With r²SCAN+rVV10, we obtain for PbBi2S4 in Pnma an elastic tensor component C44 of 39.3 GPa, an elastic tensor component C55 of 16.1 GPa and an elastic tensor component C66 of 23.9 GPa.
With DFT-r2SCAN, we obtain for Bi2PdZr6 in P-62m (remark: metallic, and in good metals electrons carry most of the heat) a B/G ratio of 1.94, a longitudinal elastic wave velocity (vl) of 4.70 km s⁻¹, a transverse acoustic velocity of 2.59 km s⁻¹, an average elastic wave velocity vm of 2.89 km s⁻¹, a characteristic Debye temperature Θ of 304 K and a κph,min of 0.69 W m-1 K-1.